Simulation summary

CCSD(T)//ωB97X-D3(BJ) gives the gas-phase dissociative ionization e⁻ + InClBr2 → InBr2⁺ + Cl + 2 e⁻ (remark: not checked against measurements) a thermochemical threshold at 0 K of 11.45 eV. ωB97M-V//ωB97X-D3(BJ) gives the gas-phase dissociative electron attachment e⁻ + As(tBu)Cl2 → As(tBu)Cl + Cl⁻ (remark: not checked against measurements) a thermochemical threshold at 0 K of -0.23 eV. B2GP-PLYP-D3(BJ)//ωB97X-D3(BJ) predicts that the reaction AlH(OH2)(g) + e⁻ → AlH⁻(g) + H2O(g) (remark: not checked against measurements; a structure keeps a stray imaginary mode) has a thermochemical threshold at 0 K of 0.23 eV. B2GP-PLYP-D3(BJ)//ωB97X-D3(BJ) predicts that the gas-phase dissociative electron attachment e⁻ + ZrCl2(NEt2) → ZrCl(NEt2) + Cl⁻ (remark: not checked against measurements; a ground state's spin is unsure) has a thermochemical threshold at 0 K of 1.95 eV. ωB97M-V//ωB97X-D3(BJ) gives dissociative electron ionisation of an isolated Hf(SH)3 molecule into Hf(SH)2⁺, neutral SH and 2 outgoing electrons (remark: not checked against measurements) a thermochemical threshold at 0 K of 11.02 eV. B2GP-PLYP-D3(BJ)//ωB97X-D3(BJ) gives the gas-phase dissociative ionization e⁻ + Ge(OH)(hfac) → Ge(OH) + hfac⁺ (rearranged) + 2 e⁻ (hfac: hexafluoroacetylacetonato) (remark: not checked against measurements) a thermochemical threshold at 0 K of 14.38 eV. PBE0-D3(BJ)//ωB97X-D3(BJ) predicts that the gas-phase dissociative ionization e⁻ + LaEtCl2 → LaEtCl + Cl⁺ + 2 e⁻ (remark: not checked against measurements) has a thermochemical threshold at 0 K of 18.29 eV. B2GP-PLYP-D3(BJ)//ωB97X-D3(BJ) predicts that the gas-phase dissociative ionization e⁻ + TiCp(NMe2)3 → TiCp(NMe2)2 + NMe2⁺ + 2 e⁻ (remark: not checked against measurements; a ground state's spin is unsure; the ion is taken intact, though it has a lower isomer) has a thermochemical threshold at 0 K of 11.89 eV. PBE0-D3(BJ)//ωB97X-D3(BJ) predicts that the gas-phase ion-pair formation e⁻ + Si(NH2)(OMe) → Si(OMe)⁺ + NH2⁻ + e⁻ (remark: not checked against measurements) has a thermochemical threshold at 0 K of 10.13 eV. PBE0-D3(BJ)//ωB97X-D3(BJ) gives the gas-phase dissociative ionization e⁻ + FeS → Fe + S⁺ + 2 e⁻ (remark: not checked against measurements) a thermochemical threshold at 0 K of 13.78 eV. ωB97M-V//ωB97X-D3(BJ) gives the gas-phase DEA reaction ZrF4(C2H4) + e⁻ → ZrF3(C2H4) + F⁻ (remark: not checked against measurements) a thermochemical threshold at 0 K of 2.69 eV. PBE0-D3(BJ)//ωB97X-D3(BJ) predicts that the gas-phase dissociative ionization e⁻ + Ir(Me-amd)(C2H4)2 → Ir(Me-amd)(C2H4) + C2H4⁺ + 2 e⁻ (Me-amd: N,N'-dimethylacetamidinato) (remark: not checked against measurements) has a thermochemical threshold at 0 K of 12.41 eV.